Calculated properties

r2SCAN gives α-cristobalite GeO<sub>2</sub> (biaxially strained by +1% in the (110) plane) a calculated band gap of 4.2 eV. When unstrained GeO2 (rutile, P42/mnm) is measured, the band gap is 4.68 eV.